DFT results

PBEsol gives the neutral point defect V<sub>N</sub> in Ni<sub>6</sub>In<sub>2</sub>N (Fm-3m, cubic) (36-atom cell, from the pure elements) a defect formation enthalpy ΔH<sub>f</sub> of 0.74 eV.